Calculated properties

Q: What does HSE06 + spin-orbit coupling give for the In0.375Ga0.625As0.375Sb0.625/In0.5Al0.5As0.5625Sb0.4375 interface on a (001) GaSb substrate?
A: The conduction band offset E_c(second layer) − E_c(first layer) is 0.367 eV, the valence band offset E_v(first layer) − E_v(second layer) is 0.339 eV, the calculated band gap E_g of the first layer is 0.284 eV and the calculated band gap E_g of the second layer is 0.990 eV.

Q: What does r2SCAN give for tetragonal Ni4Be2Zn (#107)?
A: The volumetric mass density is 7.76 g cm⁻³, the decomposition energy (negative if stable) is 17 meV per atom, the E_coh per atom is 4.28 eV per atom and the density of states at the Fermi energy is 0.37 per eV per atom.

Q: What does r²SCAN+rVV10 give for the tin dioxide (110)/barium selenide (100) interface?
A: The work of separation is 0.784 J/m^2, the shortest interatomic distance across the interface is 2.95 angstrom and the dipole-induced potential shift at the interface is 1.40 eV.

Q: What does r²SCAN+rVV10 give for Re(0001) on Al2O3(01−12) (corundum structure) (remark: this method failed a lab check: a work of adhesion's change between two substrates)?
A: The work of separation is 1.63 J/m^2, the work of adhesion (limited to the metal's work of cohesion) is 1.63 J/m^2 and the angle of contact is 119 deg.

Q: What does r²SCAN+rVV10 give for the calcium oxide (100)/aluminum phosphide (100) interface?
A: The work of separation is 1.40 J/m^2, the shortest interatomic distance across the interface is 1.80 angstrom and the dipole-induced potential shift at the interface is -3.16 eV.

Task: estimate the r²SCAN+rVV10 result for the rhombohedral alumina(0001)/potassium peroxide (111) interface.
Answer: work of separation 1.97 J/m^2, shortest interatomic distance across the interface 1.87 angstrom and dipole-induced potential shift at the interface 4.09 eV

Task: estimate the r²SCAN+rVV10 result for P63/mmc Sr(0001) on Cmcm ZrSi2(001).
Answer: work of separation 1.52 J/m^2, shortest interatomic distance across the interface 2.91 angstrom and ΔΦ (film relative to the substrate) -1.58 eV

Q: What does r2SCAN give for the cubic Gd3MgO(110) surface (#221)?
A: The WF is 3.07 eV.

Q: What does r²SCAN+rVV10 give for the rhombohedral molybdenum disulfide (0001)/aluminum fluoride (0001) interface?
A: The work of separation is 0.172 J/m^2, the shortest interatomic distance across the interface is 2.99 angstrom and the dipole-induced potential shift at the interface is -0.0396 eV.

Q: What does r²SCAN+rVV10 give for the CoGa(110)/rhombohedral alumina(01-12) interface, coincidence cell 2?
A: The shortest interatomic distance across the interface is 2.02 angstrom and the dipole-induced potential shift at the interface is 0.992 eV.

Task: estimate the r²SCAN+rVV10 result for the calcium(110)/tetragonal molybdenum dioxide (101) interface.
Answer: work of separation 3.57 J/m^2 and shortest interatomic distance across the interface 2.09 angstrom

Task: estimate the HSE06 result for monoclinic PbHg4CdZn3Sn3O16 (#3).
Answer: calculated band-gap energy 1.34 eV